Simulation summary

- Mg diffusion along the Σ5 (210)[001] symmetric tilt grain boundary in fcc Cu: PBEsol (remark: the same calculation in r2SCAN missed its lab check) segregation energy from its most stable site in bulk Cu (negative if bound) -0.76 eV